Relaxed structures from a DFT study of Sb on Al's site at the Sb core of the 30° Shockley partial in AlSb (F-43m)

They can include metastable forms and reference structures, such as a clean host or a free molecule. Learned potentials proposed many of the starting structures, and made any amorphous part.

The defect in the dipole's cell (Al287Sb289, charge +2), relaxed in r2SCAN:
576
Lattice="23.3494 -21.4254 1.0394 22.1577 21.4254 -0.9375 0 0 17.4789" pbc="T T T"
Sb 13.61 10.259 -0.401
Al 16.154 11.139 -0.262
Al 31.294 11.131 -0.331
Sb 18.73 6.705 -0.211
Sb 26.313 6.67 -0.178
Al 21.276 7.574 -0.175
Al 28.831 7.552 -0.238
Sb 21.231 10.244 -0.19
Sb 28.79 10.224 -0.242
Al 23.76 11.125 -0.185
Sb 16.184 13.816 -0.234
Al 18.724 14.701 -0.156
Al 26.273 14.687 -0.18
Sb 23.879 3.109 -0.09
Al 18.884 4.044 -0.134
Al 26.399 4 -0.117
Sb 23.755 13.799 -0.146
Sb 18.792 17.376 -0.064
Sb 26.297 17.363 -0.097
Al 24.028 0.441 0.041
Al 21.33 18.283 -0.037
Sb 13.957 -0.53 0.136
Sb 16.586 0.453 0.065
Al 14.143 -3.251 0.303
Al 29.277 -3.117 0.254
Sb 31.911 -7.556 0.421
Sb 34.466 -3.908 0.416
Al 11.68 -6.891 0.499
Al 34.444 -6.609 0.523
Sb 11.695 -4.252 0.507
Sb 9.13 -7.636 0.641
Al 6.639 -3.154 0.77
Al 37.028 -3.065 0.91
Sb 6.708 -0.459 0.926
Al 4.252 0.49 1.042
Sb 44.902 -0.462 1.166
Al 42.401 0.446 1.232
Sb 4.607 3.146 1.319
Sb 37.196 -0.406 1.366
Al 7.167 4.023 1.394
Sb 7.231 6.699 1.493
Al 37.58 4.074 1.616
Sb 37.619 6.737 1.656
Al 9.776 7.562 1.703
Sb 12.418 3.09 1.826
Sb 35.073 3.255 1.809
Al 32.589 7.612 1.804
Sb 32.566 10.274 1.831
Al 12.339 11.18 1.76
Sb 14.913 6.7 1.861
Sb 30.096 6.676 1.939
Sb 17.431 10.254 1.936
Sb 10.433 -0.677 2.002
Al 14.922 4.031 2.021
Al 30.166 4.001 2.004
Sb 22.532 6.68 2.02
Al 17.454 7.583 1.969
Al 25.059 7.562 2.008
Sb 25.015 10.232 1.996
Al 19.968 11.136 1.995
Al 27.534 11.113 1.952
Sb 19.979 13.809 2.031
Sb 27.519 13.785 1.987
Al 22.507 14.7 2.049
Sb 32.742 -0.454 2.12
Sb 20.091 3.133 2.088
Sb 27.657 3.107 2.071
Al 22.628 4.014 2.086
Sb 22.56 17.375 2.141
Al 25.082 18.282 2.116
Sb 25.31 -0.46 2.223
Al 27.824 0.437 2.182
Al 20.325 0.482 2.244
Al 12.781 0.488 2.325
Sb 20.401 -18.299 2.396
Al 22.919 -17.391 2.358
Sb 22.99 -14.716 2.442
Sb 22.94 -4.021 2.381
Al 17.881 -3.22 2.413
Al 25.464 -3.13 2.382
Al 17.971 -13.813 2.506
Al 25.515 -13.823 2.452
Sb 17.976 -11.141 2.535
Sb 25.545 -11.146 2.483
Al 20.493 -10.261 2.486
Al 28.075 -10.258 2.53
Sb 20.475 -7.583 2.471
Sb 28.072 -7.581 2.501
Al 22.996 -6.699 2.451
Sb 15.367 -4.049 2.517
Sb 30.567 -4.01 2.481
Al 33.095 -3.076 2.532
Sb 17.831 -0.505 2.471
Al 15.416 -6.737 2.554
Al 30.605 -6.686 2.581
Al 10.394 -3.295 2.627
Al 35.058 0.716 2.618
Sb 33.162 -11.172 2.688
Al 12.934 -10.303 2.675
Sb 12.915 -7.636 2.712
Sb 35.716 -7.552 2.74
Al 7.871 -6.761 2.841
Sb 7.881 -4.094 2.904
Al 38.266 -6.697 2.98
Al 8.147 0.467 3.005
Sb 38.326 -4.021 3.069
Al 40.889 -3.142 3.169
Sb 3.086 -0.461 3.233
Al 0.589 0.459 3.299
Sb 41.154 -0.474 3.398
Al 38.656 0.397 3.502
Sb 8.493 3.09 3.561
Sb 38.803 3.098 3.751
Sb 11.068 6.627 3.915
Al 36.367 7.601 3.861
Al 11.056 3.93 3.954
Al 33.871 4.174 4.005
Sb 33.828 6.814 3.996
Al 13.6 7.564 4.034
Sb 13.612 10.254 3.968
Al 31.308 11.132 4.036
Al 28.838 7.565 4.128
Sb 28.797 10.237 4.126
Al 16.152 11.144 4.111
Sb 16.174 13.824 4.14
Sb 16.263 3.132 4.195
Sb 31.428 3.104 4.177
Al 26.398 4.001 4.25
Sb 18.729 6.689 4.166
Sb 26.322 6.673 4.19
Al 21.265 7.571 4.2
Sb 21.233 10.242 4.18
Al 23.761 11.129 4.186
Sb 23.766 13.805 4.222
Al 18.715 14.703 4.219
Al 26.287 14.696 4.189
Al 31.525 0.409 4.33
Sb 23.882 3.112 4.281
Al 18.803 4.023 4.253
Sb 18.773 17.377 4.318
Sb 26.339 17.376 4.269
Al 21.308 18.282 4.339
Sb 21.546 -0.459 4.435
Sb 29.022 -0.461 4.413
Al 24.059 0.444 4.399
Sb 24.165 -18.289 4.537
Al 16.355 0.486 4.521
Al 19.145 -17.403 4.597
Al 26.697 -17.382 4.552
Sb 26.776 -14.707 4.64
Al 21.729 -13.827 4.635
Sb 24.26 -7.582 4.646
Sb 19.164 -4.031 4.61
Sb 26.734 -4.024 4.591
Al 21.676 -3.135 4.555
Al 29.261 -3.123 4.631
Sb 13.861 -0.481 4.589
Sb 19.212 -14.723 4.674
Al 29.312 -13.817 4.708
Sb 21.749 -11.148 4.668
Sb 29.356 -11.136 4.728
Al 16.718 -10.269 4.731
Al 24.273 -10.259 4.664
Sb 16.696 -7.594 4.724
Al 19.21 -6.715 4.659
Al 26.789 -6.698 4.672
Al 14.085 -3.157 4.693
Sb 14.212 -11.167 4.828
Al 31.895 -10.245 4.848
Sb 31.916 -7.553 4.79
Sb 34.485 -3.906 4.78
Al 11.62 -6.711 4.88
Al 34.451 -6.609 4.889
Sb 11.582 -4.008 4.897
Sb 9.125 -7.623 5.011
Al 6.703 -3.157 5.137
Sb 6.973 -0.474 5.242
Al 35.118 0.715 5.235
Al 37.069 -3.098 5.259
Al 4.44 0.458 5.375
Sb 44.824 -0.462 5.559
Al 42.324 0.449 5.638
Sb 37.433 -0.474 5.715
Sb 4.635 3.13 5.678
Al 7.184 4.013 5.744
Sb 7.243 6.692 5.849
Al 37.607 4.076 5.955
Sb 37.628 6.738 6.025
Sb 35.117 3.232 6.133
Al 9.785 7.561 6.064
Al 12.34 11.181 6.129
Sb 12.39 3.054 6.218
Sb 14.898 6.675 6.242
Al 32.581 7.623 6.207
Sb 32.563 10.282 6.214
Al 14.928 3.998 6.344
Al 30.153 4.006 6.342
Sb 30.088 6.681 6.308
Al 17.438 7.571 6.335
Sb 17.428 10.245 6.303
Al 27.532 11.108 6.323
Sb 20.089 3.124 6.443
Sb 27.647 3.108 6.442
Sb 22.533 6.678 6.387
Al 25.057 7.559 6.374
Sb 25.013 10.229 6.365
Al 19.965 11.131 6.362
Sb 19.983 13.805 6.396
Sb 27.513 13.778 6.362
Al 22.51 14.699 6.414
Sb 32.962 -0.394 6.473
Al 22.615 4.01 6.454
Sb 22.568 17.375 6.499
Al 25.089 18.287 6.47
Sb 17.772 -0.463 6.607
Sb 25.273 -0.463 6.615
Al 27.777 0.437 6.583
Al 20.268 0.46 6.586
Al 22.906 -17.389 6.732
Sb 20.385 -18.297 6.77
Sb 22.984 -14.713 6.813
Al 25.508 -13.813 6.823
Sb 20.47 -7.58 6.849
Al 22.991 -6.696 6.825
Sb 15.376 -4.048 6.848
Sb 22.929 -4.02 6.758
Sb 30.591 -3.987 6.845
Al 17.871 -3.14 6.77
Al 25.452 -3.132 6.756
Al 12.64 0.441 6.827
Al 17.977 -13.81 6.874
Sb 17.977 -11.137 6.909
Sb 25.545 -11.137 6.853
Al 20.492 -10.257 6.859
Al 28.078 -10.248 6.902
Sb 28.082 -7.569 6.87
Al 15.42 -6.727 6.908
Al 30.617 -6.669 6.948
Al 33.125 -3.042 6.889
Al 12.932 -10.304 7.011
Sb 12.92 -7.64 7.006
Sb 33.164 -11.173 7.055
Sb 35.713 -7.551 7.111
Al 7.863 -6.772 7.22
Al 10.362 -3.283 7.199
Sb 7.856 -4.11 7.312
Al 38.26 -6.693 7.362
Sb 38.308 -4.014 7.467
Sb 3.125 -0.454 7.528
Al 40.868 -3.132 7.553
Al 0.625 0.46 7.615
Al 7.989 0.493 7.557
Sb 10.354 -0.664 7.813
Sb 41.061 -0.457 7.821
Al 38.555 0.473 7.963
Sb 8.454 3.119 7.951
Sb 38.787 3.147 8.136
Al 36.362 7.607 8.227
Al 11.037 3.942 8.318
Al 33.869 4.052 8.348
Sb 11.059 6.636 8.286
Sb 13.611 10.259 8.337
Sb 33.852 6.724 8.353
Al 13.595 7.57 8.395
Al 31.292 11.133 8.409
Sb 16.277 3.122 8.542
Sb 31.392 3.131 8.534
Sb 18.734 6.694 8.529
Al 28.829 7.552 8.502
Sb 21.232 10.243 8.55
Sb 28.789 10.223 8.497
Al 16.154 11.14 8.477
Sb 16.185 13.817 8.505
Al 31.61 0.47 8.616
Sb 23.875 3.109 8.65
Al 18.801 4.028 8.601
Al 26.392 3.999 8.622
Sb 26.312 6.67 8.562
Al 21.266 7.574 8.564
Al 23.759 11.127 8.554
Sb 23.755 13.8 8.593
Al 18.724 14.702 8.583
Al 26.272 14.688 8.559
Sb 26.295 17.363 8.643
Sb 29.098 -0.451 8.747
Sb 18.793 17.377 8.676
Al 21.331 18.284 8.703
Sb 21.492 -0.453 8.801
Al 24.007 0.44 8.781
Al 16.558 0.469 8.789
Sb 24.173 -18.289 8.897
Al 26.705 -17.384 8.906
Al 21.65 -3.125 8.926
Sb 14.112 -0.491 8.876
Al 19.146 -17.396 8.976
Sb 19.211 -14.717 9.047
Sb 26.781 -14.709 8.999
Al 21.728 -13.823 9.008
Sb 21.753 -11.144 9.039
Al 24.276 -10.254 9.036
Sb 24.266 -7.577 9.014
Al 19.191 -6.699 9.028
Al 26.795 -6.69 9.04
Sb 19.136 -4.019 8.961
Sb 26.742 -4.015 8.957
Al 14.128 -3.175 9.04
Al 29.274 -3.117 8.994
Al 29.318 -13.827 9.069
Sb 29.357 -11.144 9.094
Al 16.704 -10.265 9.101
Sb 16.678 -7.589 9.094
Sb 14.189 -11.145 9.197
Al 31.894 -10.248 9.214
Sb 31.911 -7.556 9.16
Al 11.678 -6.878 9.238
Sb 11.705 -4.245 9.247
Sb 34.467 -3.909 9.155
Al 34.445 -6.611 9.262
Sb 9.131 -7.636 9.38
Al 6.636 -3.151 9.51
Al 37.028 -3.065 9.649
Sb 6.69 -0.457 9.67
Al 4.241 0.489 9.783
Sb 44.904 -0.462 9.906
Al 42.402 0.446 9.972
Sb 37.197 -0.406 10.105
Sb 4.602 3.145 10.058
Al 7.162 4.022 10.126
Sb 7.23 6.699 10.231
Al 37.58 4.074 10.355
Sb 37.619 6.737 10.395
Al 9.776 7.563 10.433
Sb 35.073 3.255 10.548
Al 32.587 7.612 10.543
Al 12.339 11.18 10.496
Sb 12.43 3.083 10.556
Sb 14.91 6.697 10.602
Sb 32.565 10.274 10.569
Sb 10.423 -0.672 10.735
Al 14.949 4.027 10.67
Al 30.163 4 10.744
Sb 30.094 6.675 10.678
Al 17.448 7.583 10.694
Al 25.055 7.56 10.746
Sb 25.014 10.231 10.735
Sb 17.432 10.255 10.674
Al 19.967 11.137 10.731
Al 27.533 11.112 10.69
Sb 27.518 13.783 10.725
Sb 20.081 3.123 10.803
Sb 27.655 3.107 10.81
Al 22.609 4.009 10.82
Sb 22.53 6.678 10.756
Sb 19.98 13.811 10.771
Al 22.508 14.701 10.789
Sb 32.742 -0.455 10.859
Al 27.818 0.436 10.922
Sb 22.56 17.376 10.882
Al 25.082 18.282 10.856
Sb 17.74 -0.457 11.025
Sb 25.303 -0.459 10.96
Al 12.797 0.458 10.975
Al 20.244 0.459 10.979
Sb 20.402 -18.299 11.135
Al 22.919 -17.391 11.097
Sb 22.932 -4.016 11.115
Al 17.868 -3.134 11.139
Al 25.457 -3.129 11.122
Sb 22.99 -14.715 11.181
Al 17.971 -13.811 11.246
Al 25.515 -13.822 11.19
Sb 25.545 -11.145 11.222
Al 20.491 -10.255 11.226
Sb 20.471 -7.577 11.207
Sb 28.072 -7.581 11.239
Al 22.992 -6.693 11.191
Sb 15.372 -4.042 11.233
Sb 30.566 -4.01 11.219
Sb 17.975 -11.139 11.273
Al 28.075 -10.257 11.268
Al 15.414 -6.722 11.288
Al 30.605 -6.686 11.32
Al 33.094 -3.077 11.271
Sb 33.162 -11.17 11.426
Al 12.933 -10.301 11.413
Sb 12.916 -7.635 11.447
Al 10.388 -3.288 11.352
Al 35.058 0.716 11.356
Sb 35.717 -7.551 11.479
Al 7.869 -6.762 11.578
Sb 7.879 -4.096 11.643
Al 38.267 -6.697 11.719
Al 8.151 0.463 11.737
Sb 38.327 -4.02 11.809
Al 40.889 -3.142 11.909
Sb 3.083 -0.461 11.979
Al 0.588 0.459 12.042
Sb 41.155 -0.474 12.138
Al 38.657 0.397 12.242
Sb 8.486 3.089 12.295
Sb 38.804 3.098 12.49
Sb 11.065 6.633 12.649
Al 36.367 7.601 12.6
Al 11.047 3.937 12.651
Al 33.871 4.174 12.744
Sb 33.828 6.814 12.735
Sb 13.611 10.259 12.71
Al 13.597 7.57 12.755
Al 16.152 11.146 12.846
Al 31.308 11.131 12.774
Sb 16.259 3.137 12.895
Sb 31.427 3.104 12.915
Sb 18.728 6.689 12.895
Sb 26.321 6.672 12.928
Al 21.265 7.571 12.932
Al 28.838 7.565 12.867
Sb 21.233 10.242 12.918
Sb 28.796 10.236 12.865
Al 23.761 11.129 12.923
Sb 16.174 13.825 12.88
Al 26.288 14.695 12.927
Sb 23.879 3.111 13.013
Al 18.801 4.023 12.959
Al 26.396 4 12.989
Sb 23.767 13.805 12.961
Al 18.716 14.703 12.958
Sb 26.341 17.376 13.009
Sb 21.541 -0.459 13.147
Al 24.054 0.444 13.137
Al 31.524 0.409 13.069
Al 16.355 0.483 13.118
Sb 18.773 17.378 13.059
Al 21.309 18.282 13.079
Sb 29.022 -0.462 13.151
Sb 24.164 -18.289 13.277
Al 19.146 -17.403 13.337
Al 26.696 -17.382 13.291
Sb 19.158 -4.023 13.313
Sb 26.733 -4.024 13.328
Al 21.674 -3.132 13.295
Sb 13.862 -0.482 13.282
Sb 19.212 -14.722 13.413
Sb 26.776 -14.707 13.379
Al 21.729 -13.827 13.374
Al 29.311 -13.817 13.445
Sb 21.749 -11.148 13.406
Al 24.273 -10.259 13.403
Sb 24.26 -7.582 13.382
Al 19.207 -6.709 13.395
Al 26.79 -6.698 13.411
Al 14.083 -3.157 13.398
Al 29.261 -3.123 13.37
Sb 29.356 -11.136 13.467
Al 16.717 -10.267 13.47
Sb 16.695 -7.592 13.457
Sb 31.916 -7.553 13.529
Sb 34.485 -3.906 13.519
Sb 14.212 -11.167 13.565
Al 31.894 -10.245 13.586
Al 11.62 -6.712 13.612
Al 34.451 -6.609 13.628
Sb 11.582 -4.01 13.623
Sb 9.125 -7.624 13.748
Al 6.705 -3.158 13.874
Al 37.069 -3.098 13.998
Sb 6.98 -0.474 13.98
Al 35.118 0.715 13.973
Al 4.445 0.457 14.117
Sb 44.824 -0.462 14.302
Al 42.324 0.449 14.379
Sb 4.635 3.129 14.418
Sb 37.433 -0.474 14.454
Al 7.183 4.014 14.476
Sb 7.241 6.693 14.589
Al 37.607 4.076 14.694
Sb 37.628 6.738 14.764
Al 9.781 7.562 14.797
Sb 12.364 3.076 14.94
Sb 35.117 3.232 14.872
Al 32.582 7.623 14.946
Al 12.338 11.183 14.867
Al 14.893 4.013 14.995
Sb 14.898 6.689 14.982
Sb 30.089 6.681 15.047
Sb 17.427 10.247 15.041
Sb 32.563 10.282 14.953
Al 30.155 4.006 15.081
Sb 22.533 6.678 15.123
Al 17.445 7.574 15.06
Al 25.06 7.559 15.113
Sb 25.013 10.229 15.104
Al 19.966 11.13 15.099
Al 27.533 11.108 15.061
Sb 19.982 13.804 15.136
Sb 27.514 13.778 15.101
Sb 17.836 -0.521 15.186
Sb 32.962 -0.394 15.212
Sb 20.093 3.129 15.162
Sb 27.648 3.107 15.179
Al 22.628 4.011 15.189
Al 22.511 14.698 15.153
Sb 22.568 17.374 15.239
Al 25.09 18.286 15.21
Sb 25.277 -0.464 15.349
Al 27.78 0.436 15.322
Al 20.333 0.478 15.323
Sb 20.385 -18.297 15.51
Al 22.906 -17.39 15.472
Sb 22.934 -4.024 15.491
Al 17.879 -3.217 15.508
Al 25.457 -3.133 15.495
Al 12.618 0.464 15.47
Sb 22.984 -14.714 15.552
Al 17.977 -13.811 15.613
Al 25.509 -13.814 15.562
Sb 17.977 -11.138 15.647
Sb 25.546 -11.138 15.591
Al 20.494 -10.259 15.597
Al 28.078 -10.249 15.641
Sb 20.471 -7.582 15.582
Sb 28.082 -7.57 15.609
Al 15.421 -6.74 15.645
Al 22.993 -6.7 15.564
Sb 15.367 -4.054 15.566
Sb 30.592 -3.988 15.584
Al 33.126 -3.042 15.629
Al 12.934 -10.307 15.749
Sb 12.918 -7.641 15.741
Al 30.618 -6.669 15.688
Sb 33.163 -11.171 15.795
Sb 35.712 -7.549 15.852
Al 10.369 -3.295 15.923
Al 7.865 -6.774 15.957
Sb 7.86 -4.11 16.05
Al 38.259 -6.692 16.101
Sb 38.307 -4.013 16.207
Al 40.867 -3.132 16.292
Sb 3.13 -0.454 16.27
Al 7.999 0.496 16.29
Al 0.628 0.459 16.357
Sb 10.375 -0.674 16.547
Sb 41.059 -0.457 16.561
Al 38.553 0.473 16.703
Sb 8.452 3.122 16.69
Sb 38.787 3.146 16.875
Sb 11.054 6.641 17.027
Al 36.363 7.607 16.967
Al 11.027 3.95 17.058
Al 33.871 4.052 17.087
Sb 33.853 6.724 17.093
Al 13.588 7.572 17.137
Sb 31.393 3.132 17.273
Sb 16.279 3.294 17.288
Al 31.612 0.47 17.355
Sb 21.51 -0.465 17.539
Sb 29.102 -0.451 17.485
Sb 24.174 -18.29 17.637
Al 26.707 -17.385 17.646
Al 19.145 -17.397 17.716
Sb 26.781 -14.71 17.74
Al 21.729 -13.825 17.747
Sb 19.155 -4.034 17.702
Sb 26.747 -4.016 17.696
Al 21.671 -3.14 17.666
Sb 19.212 -14.718 17.786
Al 29.318 -13.828 17.809
Sb 21.754 -11.147 17.777
Sb 29.357 -11.145 17.834
Al 16.706 -10.27 17.841
Al 24.277 -10.258 17.775
Sb 16.679 -7.591 17.834
Sb 24.268 -7.58 17.753
Al 19.199 -6.72 17.767
Al 26.797 -6.692 17.779
Sb 14.189 -11.146 17.936
Al 31.893 -10.249 17.955
